How well do first-principles methods describe monoclinic Pt3Si?

Density: calculated: GGA-PBEsol 17.44 g/cm³; revTPSS 17.53 g/cm³; r²SCAN 17.1 g/cm³ | measured: 17.56 g/cm³ (α, low-temperature, GePt3 type)